Compound; Case; Method; Remark; E_act (adsorbed reactants → TS) [eV]; E_TS relative to the separated reactants [eV]; Backward activation energy from the adsorbed product complex [eV]; Overall barrier E_b (biggest climb from any state to a downstream state, up to and including desorption) [eV]
(101) surface of α-cristobalite SiO2 with 4.9 Q³ silanols per nm²; "reaction B-O-H* + TiCl4 → B-O-TiCl3* + HCl (next cycle's ligand exchange; following O-H* + BCl3 → O-BCl2* + HCl and then O-BCl2* + H2O → O-BCl(OH)* + HCl and then O-BCl(OH)* + H2O → O-B(OH)2* + HCl; the grafted B is bonded to one O of the surface), cell area 1.63 nm²"; r²SCAN+rVV10; this method missed its lab check on barriers; 0.88; 0.17; 0.30; 0.97